Q: What does DFT-PBEsol give for Pt₂CdZnMg₂O₈ (space group Imm2) (under uniaxial strain of -0.5% in the [010] direction)?
A: The wavenumber of the lowest-lying optical phonon at the Brillouin zone centre (negative if imaginary) is 107.4 1/cm.

Q: What does DFT-PBEsol give for mercuric silicofluoride (HgSiF₆) (space group R3̄)?
A: The wavenumber of the lowest-lying optical phonon at the Brillouin zone centre (negative if imaginary) is 102.0 1/cm, the direction-averaged optical dielectric constant is 2.528, the static refractive index n(0) averaged over directions is 1.590 and the birefringence Δn (ne − no) is 0.017.

Task: estimate the DFT-PBEsol result for Ni₂PtPd (space group P4/mmm).
Answer: wavenumber of the lowest-lying optical phonon at the Brillouin zone centre (negative if imaginary) 131.1 1/cm

Task: estimate the DFT-PBEsol result for ZnCaLi₂Rb₂Se₄ (space group C222) (+1.12% shear, axes [010] and [001]).
Answer: wavenumber of the lowest-lying optical phonon at the Brillouin zone centre (negative if imaginary) 44.68 1/cm, direction-averaged optical dielectric constant 4.536 and static refractive index n(0) averaged over directions 2.130